Calculated properties

Q: What does DFT (PBEsol) give for Hf2NbVN4 (Cm)?
A: The volume is 10.6 Å³ per atom.

Q: What does PET-OMat-S (machine-learned potential) give for CoNiCu3 (I4mm)?
A: The bulk modulus is 161 GPa.

Task: estimate the BLYP result for WMoRu5Co (Amm2).
Answer: density of states within about 0.4 eV of the Fermi level 0.917 states/eV per atom

Task: estimate the SevenNet-0 (machine-learned potential) result for Mn2Fe4GeGa (Amm2).
Answer: formation energy -0.12 eV per atom